Simulation summary

Calculations on the gas-phase silylation TiCl4 + Si2Cl6 → Ti(SiCl3)Cl3 + SiCl4 with r2SCAN-D4//ωB97X-D3(BJ) (remark: not checked against measurements) yield an enthalpy change of the reaction at 298 K of 78.2 kJ/mol.
Calculations on the gas-phase oxidative addition Mo(CH2CHCH2)Cp(CO) + H2O → MoH(CH2CHCH2)Cp(OH)(CO) with ωB97M-V//ωB97X-D3(BJ) (remark: this method missed its lab check on transition metals' reaction enthalpies) yield an enthalpy change of the reaction at 298 K of -38.3 kJ/mol, a Gibbs free energy of reaction at 100 °C and 1 bar of 23.7 kJ/mol, a Gibbs free energy of reaction at 200 °C and 1 bar of 40.0 kJ/mol, a Gibbs free energy of reaction at 300 °C and 1 bar of 56.1 kJ/mol and a Gibbs free energy of reaction at 400 °C and 1 bar of 72.0 kJ/mol.
Calculations on the gas-phase reaction NbO(OtBu)3 → NbO(OH)(OtBu)2 + Me2C=CH2 with ωB97M-V//PBE0-D3(BJ) (remark: not checked against measurements) yield a reaction enthalpy ΔHr at T = 298 K of 75.6 kJ/mol, a reaction Gibbs energy, ΔrG, at T = 298 K and p = 1 bar of 17 kJ/mol, a reaction Gibbs energy, ΔrG, at T = 500 K and p = 1 bar of -25 kJ/mol and a reaction Gibbs energy, ΔrG, at T = 700 K and p = 1 bar of -67 kJ/mol.
Calculations on the gas-phase reaction Al(CH3)Cl2 → AlCl + CH3Cl with RPBE//PBE0-D3(BJ) (remark: not checked against measurements) yield a reaction enthalpy ΔrH at T = 298 K of 260.9 kJ/mol.
With PW6B95-D3(BJ)//ωB97X-D3(BJ), we obtain for the gas-phase insertion Ti(N(CH3)2)2Cl2 + SiH2 → Ti(N(CH3)2)2(SiH2Cl)Cl (remark: the same calculation in ωB97M-V missed its lab check on transition metals' reaction enthalpies) an enthalpy change of the reaction at 298 K of -155.8 kJ/mol.
Calculations on the gas-phase ligand-exchange reaction Ga(CH₃)₃ + AlCl₃ → Ga(CH₃)₂Cl + Al(CH₃)Cl₂ with PW6B95-D3(BJ)//ωB97X-D3(BJ) (remark: not checked against measurements) yield an enthalpy change of the reaction at 298 K of -15.8 kJ/mol.
With CCSD(T)//PBE0-D3(BJ), we obtain for the gas-phase reaction GaBr3 + H2S → GaBr2(SH) + HBr (remark: not checked against measurements) a reaction enthalpy ΔHr at T = 298 K of 27.6 kJ/mol.
Calculations on the gas-phase reaction Ir(EtCp)(chd) → Ir(cyclo[C(CH2)CHCHCHCH])(chd) + CH3 (chd: 1,3-cyclohexadiene) with rev-vdW-DF2//PBE0-D3(BJ) (remark: not checked against measurements) yield a reaction enthalpy ΔrH at T = 298 K of 318.3 kJ/mol.
With r2SCAN-D4//ωB97X-D3(BJ), we obtain for gas-phase H₂ activation by Cu(acac) leading to the oxidative addition product CuH₂(acac) (acac: acetylacetonate) (remark: the same calculation in ωB97M-V missed its lab check on transition metals' reaction enthalpies; a species has a lower, rearranged form; a species is a high-lying triplet, not what would really form) an enthalpy change of the reaction at 298 K of 174.0 kJ/mol.
With optB88-vdW//PBE0-D3(BJ), we obtain for the gas-phase reaction SiH3N(CH3)2 → HN(CH3)2 + SiH2 (remark: not checked against measurements) a reaction enthalpy ΔrH at T = 298 K of 270.6 kJ/mol.
Calculations on the gas-phase reaction Pt(CH3)2(cod) → Pt(cod) + C2H6 (cod: 1,5-cyclooctadiene) with ωB97M-V//PBE0-D3(BJ) (remark: not checked against measurements) yield a reaction enthalpy ΔrH at T = 298 K of 181.1 kJ/mol.
With ωB97M-V//PBE0-D3(BJ), we obtain for the gas-phase reaction AsH2(NEtMe) → AsH + HNEtMe (remark: not checked against measurements) a reaction enthalpy ΔHr at T = 298 K of 119.3 kJ/mol, a reaction Gibbs energy, ΔrG, at T = 298 K and p = 1 bar of 73 kJ/mol, a reaction Gibbs energy, ΔrG, at T = 500 K and p = 1 bar of 41 kJ/mol and a reaction Gibbs energy, ΔrG, at T = 700 K and p = 1 bar of 10 kJ/mol.
Calculations on the gas-phase reaction Se(SiMe3)2 + NH3 → Se(SiMe3)(NH2) + SiHMe3 with CCSD(T)//PBE0-D3(BJ) (remark: not checked against measurements) yield a reaction enthalpy ΔHr at T = 298 K of 171.5 kJ/mol.
With PW6B95-D3(BJ)//ωB97X-D3(BJ), we obtain for the gas-phase reaction Hf(N(CH3)2)3Cp + Si(OH)(NH2)3 → Hf(OSi(NH2)3)(N(CH3)2)3 + CpH (second reactant: a molecular model of a silanol on nitride; surface modeled: silicon nitride) (remark: not checked against measurements; the new group bends back onto the metal, which a surface may not allow) an enthalpy change of the reaction at 298 K of -7.3 kJ/mol.
Calculations on the gas-phase reaction Ru(C2H5)Cp(CO)2 + Si(OH)4 → Ru(OSi(OH)3)(C2H5)(CO)2 + CpH (second reactant: a molecular model of a silanol, in a model with no Si-H; surface modeled: silica) with r2SCAN-D4//ωB97X-D3(BJ) (ωB97X-V for some structures) (remark: not checked against measurements; the new group bends back onto the metal, which a surface may not allow) yield an enthalpy change of the reaction at 298 K of 108.0 kJ/mol.
With ωB97M(2)//PBE0-D3(BJ), we obtain for the gas-phase reaction HfCl3(O2CH) → HfHCl3 + CO2 (remark: not checked against measurements) a reaction enthalpy ΔHr at T = 298 K of 177.7 kJ/mol.
With CCSD(T)//ωB97X-D3(BJ), we obtain for vapor-phase SiH₂ insertion into a bond of NiCl₂ producing Ni(SiH₂Cl)Cl (remark: the same calculation in ωB97M-V missed its lab check on transition metals' reaction enthalpies; a large T1 diagnostic; a species has a lower, rearranged form; the bond is only partly broken in the product) an enthalpy change of the reaction at 298 K of -250.7 kJ/mol.
With PBE0-D3(BJ)//ωB97X-D3(BJ), we obtain for the gas-phase reaction WF6 + SiH3OH → W(OSiH3)F5 + HF (second reactant: a molecular model of a lone silanol, in its smallest model; surface modeled: silica) (remark: not checked against measurements) an enthalpy change of the reaction at 298 K of -17.6 kJ/mol.
Calculations on the gas-phase reaction TeH(NEtMe) → TeH(NHMe) + C2H4 with PBE0-D3(BJ) (remark: not checked against measurements) yield a reaction enthalpy ΔHr at T = 298 K of 94.5 kJ/mol and a ΔS of reaction at T = 298 K and p = 1 bar of 162 J/(mol K).
Calculations on the gas-phase reaction Sb(OMe)3 + NH3 → Sb(NH2)(OMe)2 + MeOH with r2SCAN-D4//PBE0-D3(BJ) (remark: not checked against measurements) yield a reaction enthalpy ΔHr at T = 298 K of 32.6 kJ/mol.
Calculations on the gas-phase reaction SbH2Ph → SbH + C6H6 with ωB97M(2)//PBE0-D3(BJ) (remark: not checked against measurements) yield a reaction enthalpy ΔHr at T = 298 K of 70.5 kJ/mol.
With r2SCAN-D4//ωB97X-D3(BJ), we obtain for the gas-phase ligand-exchange reaction MoCl₄ + SiH₂Cl₂ → MoHCl₃ + SiHCl₃ (remark: not checked against measurements) an enthalpy change of the reaction at 298 K of 17.5 kJ/mol.
With r2SCAN-D4//ωB97X-D3(BJ), we obtain for the gas-phase insertion IrCl(CO)3 + SiH2 → Ir(SiH2Cl)(CO)3 (remark: the same calculation in ωB97M-V missed its lab check on transition metals' reaction enthalpies) an enthalpy change of the reaction at 298 K of -307.8 kJ/mol.
Calculations on the gas-phase reaction MgH2 + H2O → MgH(OH) + H2 with ωB97M(2)//PBE0-D3(BJ) (remark: not checked against measurements) yield a reaction enthalpy ΔHr at T = 298 K of -105.1 kJ/mol.